First-principles data

At the r2SCAN level, Ga$_{3}$Zr$_{5}$S [P6$_{3}$/mcm] shows an interband contribution to ε$_{2}$ at 3 eV of 13 and an interband contribution to ε$_{2}$ at 5 eV of 12. At the r2SCAN level, Ni$_{4}$MnLa [Cmmm] shows a plasma energy of 3.83 eV, an RMS Fermi velocity of 3.60 ×10⁵ m/s, an electrical resistivity times electron MFP of 13.7 ×10⁻¹⁶ Ω m², an ω$_{p}$,min of 3.54 eV, a ħω_p (max) of 4.30 eV and a ρ$_{0λ}$ along the best axis of 11.2 ×10⁻¹⁶ Ω m². According to r2SCAN, SrIrSn5 [P4/mmm] has an atomic volume of 25.2 Å³ per atom. At the r2SCAN level, CuHf$_{4}$Ge [I422] shows a shear modulus G of 47.0 GPa, a Young's modulus E of 126 GPa, a Poisson ratio of 0.34, a volumetric mass density of 12.4 g/cm³, a bulk modulus of 132 GPa and a universal elastic anisotropy index of 0.67. At the r2SCAN level, CoTa [P6$_{3}$/mmc] shows an atomic volume of 13.9 Å³ per atom. According to r2SCAN+rVV10, TcRbHCl$_{6}$ [P1] has a T$_{N}$ of 23 K, a magnetic transition temperature from mean-field theory (MFT) of 33 K, a Curie-Weiss temperature θ$_{CW}$ of -35 K, a magnon energy bandwidth of 5.8 meV, a maximum spin-wave velocity of 3.6 km/s and a slowest spin-wave velocity v$_{sw}$ of 2.4 km/s. At the r2SCAN+rVV10 level, AsSBr [P21/c] shows a hole mass along an axis tilted 19° from [101] of 1.3 m0, an effective hole mass along a direction tilted 22° from the normal to the b–c plane of 3.6 m0 and a hole effective mass along the b axis of 4.5 m0. According to r2SCAN, IrAg$_{2}$LaO$_{6}$ [P2$_{1}$/c] has a silver 4d density of states at the Fermi energy per eV per silver atom of 0.31, a lanthanum 5d density of states at the Fermi energy per eV per lanthanum atom of 0.069, a lanthanum 4f density of states at the Fermi energy per eV per lanthanum atom of 0.039, an iridium 5d density of states at the Fermi energy per eV per iridium atom of 1.05 and an oxygen 2p density of states at the Fermi energy per eV per oxygen atom of 0.35. At the r2SCAN level, Ru$_{4}$Nb$_{5}$Si$_{4}$ [I4/m] shows an average QTAIM atomic volume of Nb of 15.0 Å³, an average QTAIM atomic volume of Ru of 15.5 Å³ and an average QTAIM atomic volume of Si of 14.8 Å³. According to r2SCAN, Y4Pd3Pt [Pmm2] has an atomic volume of 22.3 Å³ per atom. At the r2SCAN+U+rVV10 level, Co$_{2}$TlNaCl$_{8}$ [P$\bar{1}$] shows a calculated smallest valence-to-conduction band separation at the same k-point of 1.35 eV and a calculated electronic band gap E$_{g}$ with SOC included of 1.32 eV. At the r2SCAN level, Ga$_{2}$Hf$_{5}$Sb [I4/mcm] shows an atomic volume of 20.0 Å³ per atom.